DFT results

Sr2Cu2SiGe3 (space group Pm) / HSE12s (remark: doubtful: it includes the strain energy of another functional's geometry) / mixing energy relative to SrCuSi₂ and SrCuGe₂ in the Cmcm structure -2.734 meV per atom
monoclinic Sr₄Cu₄Si₃Ge₅ (space group Cm, No. 8) / HSE06 (remark: doubtful: it includes the strain energy of another functional's geometry) / mixing energy relative to SrCuSi₂ and SrCuGe₂ in the Cmcm structure 1.822 meV per atom